DFT results

[PET-OMat-S+D3(BJ) (machine-learned potential)] rhombohedral CdZn₅S₆ (cadmium zinc sulfide) (R3), +3% [11-20] uniaxial strain: cell volume per atom = 20.6 Å³ per atom
[CHGNet 0.3.0 (machine-learned potential)] Ti2Co3Ni2Al3 (P4mm): cell volume per atom = 12.4 Å³ per atom
[GGA-PBEsol] Hg2ZnSeTe2 (P3m1), at 6 GPa (remark: doubtful: two programs disagree under PBEsol): 589 nm extinction coefficient = 1.235
[r²SCAN] trigonal IrNi₇Ge₄ (iridium nickel germanide) (P-3m1): cell volume per atom = 11.8 Å³ per atom